r2SCAN+rVV10 gives a surface O atom (bonded to Si, and to Hf of the adsorbate; 0.3 Å below the adsorbate-free surface's top heavy atom) beside the adsorbed product of the step Hf-O-H* + SiH(NMe2)3 → Hf-O-SiH(NMe2)2* + HNMe2 (earlier: HfCl4 binds at O-H and loses Cl as HCl, then H2O replaces the grafted group's Cl with OH, releasing HCl (three times)) on hydroxylated α-cristobalite SiO₂(101) (single silanols, 4.9 OH/nm²) (coverage 0.61 per nm²) (remark: the product may have lower forms) an O-Si bond distance of 1.60 Å and an O(surface)-Hf(adsorbate) bond distance of 1.96 Å.
LAK on r2SCAN geometries predicts that an O atom (neighbours Ga at 1.89 Å (which has 3 O), Ga at 1.93 Å (5 O), Ga at 1.94 Å (4 O); 2.62 Å from the defect) at an O vacancy holding one H (charge 0; as H on metal; the missing O was bonded to 3 Ga; nearest metals Ga at 1.8 Å, Ga at 1.9 Å, Ga at 2.2 Å, Ga at 3.3 Å and In at 3.9 Å) in amorphous In-Ga-O with In:Ga = 1:5 (remark: not checked against measurements; a learned potential made the glass; the structure isn't a minimum in HSE06; this form is never the stable one in HSE06) has an isotropic component of the ¹⁷O hyperfine tensor of -95.0 MHz, a smallest-magnitude principal value of the ¹⁷O hyperfine tensor of -86.0 MHz, an intermediate-magnitude principal component of the oxygen-17 hyperfine interaction of -86.0 MHz and a principal ¹⁷O HFCC (largest in magnitude) of -114 MHz.
DFT-r2SCAN gives an O atom (bonded to 3 In; 2.82 Å from the defect) at an O vacancy holding one H (charge +1; as H on metal; the missing O was bonded to 3 In and 1 Ga; nearest metals In at 2.1 Å, Ga at 2.2 Å, In at 2.3 Å, In at 2.7 Å and Zn at 3.0 Å) in amorphous In-Ga-Zn oxide (In:Ga:Zn = 4:1:1) (remark: such values missed their lab check; a learned potential made the glass; the sign means little, as η is near 1) a ¹⁷O quadrupole coupling C_Q (eQV_zz/h) of -3.24 MHz and a ηQ of 0.98.
rev-vdW-DF2 predicts that an ordered monolayer of the phosphonic acid C12H24F3O3P (R-PO(OH)2 → RPO3H* + ½ H2, R = 12,12,12-trifluorododecyl) on bare Cu(111) (4.55 molecules per nm², 1 per cell) (remark: this kind of calculation missed its lab check; such tilts were far too large) has a cant angle of the chains from the surface normal of 38 degrees.
r2SCAN+rVV10 predicts that one Cu atom on free-standing pristine monolayer h-BN, at 2% biaxial tension (where it lands, in a periodic sheet of 72 atoms) has a HOMO energy relative to the vacuum level on the atom's side of -4.20 eV and a lowest unoccupied molecular orbital (LUMO) energy with respect to the vacuum on the atom's side of the sheet of -2.63 eV.
r2SCAN-D4/SMD//B3LYP-D4 predicts that the aqueous cleavage of the Si-Si bond of Si(SiH3)F2-SiH3 (a cluster model of silicon) by HCl (3 further explicit waters, etchant at 1 mol/L, its parts already together, associative path) (remark: this method missed its lab check) has a Gibbs free energy of the reactant complex relative to the separated reactants at 25 °C of 15.1 kJ/mol, a ΔG of the adduct intermediate with respect to the separate reactants at 25 °C of 27.1 kJ/mol, a ΔG(25 °C) for separated reactants → TS2 (2 H transfers accompanying Si–Si cleavage) of 115.9 kJ/mol and a ΔG of the product complex vs. separated reactants (25 °C) of -62.8 kJ/mol.
DFT-r2SCAN predicts that the complex formed by a Si antisite on the N site and a vacant N site in beta-Si₃N₄ (on the N site with 3 Si neighbours at a mean 1.74 Å and the N site with 3 Si neighbours at a mean 1.74 Å, net spin 1 μB at charge -1 and 0 μB at charge -2) (remark: one charge is never the lowest (negative U)) has a ΔQ (-1/-2) of 1.76 amu^½ Å and a peak atomic displacement for the -1/-2 charge-state pair of 0.17 Å.
rev-vdW-DF2 gives CH₃CHCH adsorbed on the (101̄2) facet of NbSi₂ with Si as the terminating layer a nearest surface Si distance from adsorbate C of 1.85 Å, a nearest surface Nb distance from adsorbate C of 2.46 Å, a C-H bond length of the adsorbed species of 1.10 Å and a d_max(C-C) within the adsorbate of 1.50 Å.